Simulation summary

Q: What does rev-vdW-DF2 give for a SiH2N(CH3)2 surface species on NiSi(010) with Ni and Si in the outermost layer (axis lengths b < a < c)?
A: The shortest bond from adsorbate N to surface Si is 1.96 Å, the shortest bond from adsorbate Si to surface Ni is 2.32 Å, the shortest bond from adsorbate Si to surface Si is 2.40 Å, the shortest bond from adsorbate H to surface Ni is 1.59 Å, the longest C-N bond length within the adsorbate is 1.50 Å and the N-Si bond length within the adsorbate is 1.92 Å.

Q: What does r2SCAN+rVV10 give for Sn(NMe2)4 adsorbed on bare Si(100), with buckled dimers (p(2×2)) (coverage 0.85 per nm², intact) (remark: at best metastable, as a reacted form is lower in r2SCAN+rVV10)?
A: The shortest bond from adsorbate N to surface Si is 1.93 Å, the largest change in Sn-N bond length on adsorption is 0.259 Å and the largest change in C-N bond length on adsorption is 0.047 Å.

Q: What does rev-vdW-DF2 give for NH3 adsorbed at the Si-terminated (011) face of MnP-structured RhSi, with axes b < a < c?
A: The shortest bond from adsorbate N to surface Si is 1.98 Å and the N-H bond length within the adsorbate is 1.03 Å.

Q: What does RPBE give for adsorbed NH on the clean (001) surface of C54-TiSi2 (associative (non-dissociative) adsorption at 0.64 nm⁻²) (remark: may include a relaxation of the slab itself; the thin slab distorts; the surface is metastable, as it has a lower form)?
A: The shortest bond from adsorbate N to surface Si is 1.86 Å.

Task: estimate the rev-vdW-DF2 result for SiN adsorbed on Si-terminated Mo3Si(110).
Answer: shortest bond from adsorbate N to surface Si 1.74 Å, shortest bond from adsorbate N to surface Mo 2.15 Å, shortest bond from adsorbate Si to surface Si 2.45 Å, shortest bond from adsorbate Si to surface Mo 2.83 Å and N-Si bond length within the adsorbate 1.78 Å

Q: What does r2SCAN+rVV10 give for SiMe2(NMe2)2 adsorbed on dried amorphous SiO2, with strained, exposed Si and 1.4 free OH per nm² (coverage 0.69 per nm², intact) (remark: one small patch, and a learned potential made the glass; the surface is metastable, as it has a lower form)?
A: The shortest bond from adsorbate N to surface Si is 1.95 Å, the largest change in Si-N bond length on adsorption is 0.148 Å, the largest change in C-N bond length on adsorption is 0.059 Å and the largest change in Si-C bond length on adsorption is -0.027 Å.

Task: estimate the rev-vdW-DF2 result for HMe-amd adsorbed on Si-terminated CoSi2(111) (HMe-amd: N,N'-dimethylacetamidine).
Answer: shortest bond from adsorbate N to surface Si 1.91 Å, longest C-N bond length within the adsorbate 1.47 Å and C-C bond length within the adsorbate 1.50 Å

Task: estimate the rev-vdW-DF2 result for adsorbed (CH3)3CNH on Si-terminated TaSi2(10-12).
Answer: shortest bond from adsorbate N to surface Si 1.82 Å, shortest bond from adsorbate N to surface Ta 2.31 Å, longest C-C bond length within the adsorbate 1.53 Å and C-N bond length within the adsorbate 1.52 Å

Task: estimate the rev-vdW-DF2 result for adsorbed SiH3N(CH3)2 on Si-terminated NiSi2(111).
Answer: shortest bond from adsorbate N to surface Si 2.06 Å, longest C-N bond length within the adsorbate 1.50 Å, N-Si bond length within the adsorbate 1.83 Å and longest Si-H bond length within the adsorbate 1.50 Å